Computed values

Cl$_{5}$CrRb$_{2}$ (I4mm, tetragonal) by r2SCAN+rVV10 → largest atomic moment 2.58 μB, magnetisation 0.15 T, lead of parallel spins over the best other order 0.0 meV per magnetic atom
CoO$_{2}$Zn (Pna2$_{1}$, orthorhombic) by r2SCAN+U → largest atomic moment 2.47 μB, magnetisation 0.00 T, lead of parallel spins over the best other order -27 meV per magnetic atom
B2 BeFe by DFT (PBE) → largest atomic moment 1.71 μB, magnetisation 1.07 T, size of the spin polarisation at Fermi level 77 %, lead of parallel spins over the best other order 42 meV per magnetic atom
MnO$_{4}$V (Cmmm, orthorhombic) by r2SCAN+U → largest atomic moment 2.75 μB, magnetisation 0.81 T, size of the spin polarisation at Fermi level 100 %, lead of parallel spins over the best other order 11 meV per magnetic atom
FeO$_{7}$Ti$_{2}$V (P$\bar{1}$, triclinic) by r2SCAN+U → largest atomic moment 3.80 μB, magnetisation 0.30 T, lead of parallel spins over the best other order -95 meV per magnetic atom
Ba$_{2}$K$_{4}$MnSi$_{2}$ (Amm2, orthorhombic) by r2SCAN meta-GGA → largest atomic moment 3.88 μB, magnetisation 0.00 T, size of the spin polarisation at Fermi level 4 %, lead of parallel spins over the best other order -169 meV per magnetic atom
CoCr$_{2}$MnP$_{2}$ (P2$_{1}$/m, monoclinic) by r2SCAN meta-GGA → largest atomic moment 2.72 μB, magnetisation 0.00 T, size of the spin polarisation at Fermi level 0.0 %
Cr$_{2}$CsF$_{6}$ (P2$_{1}$2$_{1}$2$_{1}$, orthorhombic) by r2SCAN+U → largest atomic moment 3.12 μB, magnetisation 0.00 T, lead of parallel spins over the best other order -2 meV per magnetic atom